Computed values

| crystal | case | theory | remark | QCC C_Q for In-115 [MHz] |
|---|---|---|---|---|
| InGaZnO4 (amorphous, low density, 4.75 g/cm³) | In atom (bonded to 5 O; to 6 O without the defect; 2.42 Å from the defect) at an O vacancy (charge 0; the missing O was bonded to 3 In; nearest metals In at 1.9 Å, In at 2.1 Å, In at 2.4 Å, Ga at 3.3 Å and Ga at 3.6 Å) | LAK on r2SCAN geometries | such values missed their lab check, which had only other elements; a learned potential made the glass | 200 |